Computed values

crystal & symmetry & theory & average electron effective mass [m_e] \\
\hline
strontium lutetium hafnium oxide SrLu₂HfO₆ & R3̄ & TASK & 1.19 \\